[r2SCAN+DMFT on the frontier bands at 600 K] LiNb2O5 in Cmcm, orthorhombic: single-axis instantaneous local moment (frontier-band DMFT) = 0.70 Bohr magnetons
[r2SCAN+DMFT on the frontier bands at 600 K] VO2 in Pca21, bands: r2scan, kelvin: 600: single-axis instantaneous local moment (frontier-band DMFT) = 1.01 Bohr magnetons